Calculated properties

Ta2NbWRu2 (space group Cmmm), (100) surface, 6.7 Å film / HISS / density of states within about 0.2 eV of the Fermi level: 0.549 states/eV per atom
HfTiPt2Se8, sheet / HISS (remark: doubtful) / ionization energy: 6.0 eV
SrIr2Si2 (space group I4/mmm), (100) surface, 4.1 Å film / LDA (remark: doubtful: it includes the strain energy of another functional's geometry) / surface energy: 1.9 J/m2
cubic FeSeS(001) surface (space group P213), 5.5 Å film / HSE06 / mean distance to the nearest neighbour: 2.236 Å / distance between the film's outermost nuclei: 4.210 Å / shortest distance between two atoms: 2.222 Å
tetragonal La2Pd3AgGe4 (space group P-4m2), neutral antisite Ge on the Pd sublattice (GePd) (5-fold site), 30-atom cell, from the pure elements / HSE06 (remark: doubtful: it includes the strain energy of another functional's geometry) / formation energy: 1.2 eV
cubic MgFe2 (space group Fd-3m) / HSE06 / density of states within about 0.4 eV of the Fermi level: 0.507 states/eV per atom / spin polarisation near the Fermi level: -46.47 % / largest spin moment on one atom: 2.979 μB
tetragonal Ca2PdIn8 (space group P4/mmm) / r2SCAN / bulk modulus: 51 GPa
Fe6CoPt2Ni (space group P4mm), (110) surface, 3.8 Å film / HSEsol / work function: 4.8 eV